- alpha-germanium monosulfide: vdW-DF3-opt2 formation energy -0.34 eV/atom; vs lab value: formation enthalpy -69 kJ/mol (orthorhombic)
- filled skutterudite CeRu4P12: vdW-DF2 formation energy -0.52 eV/atom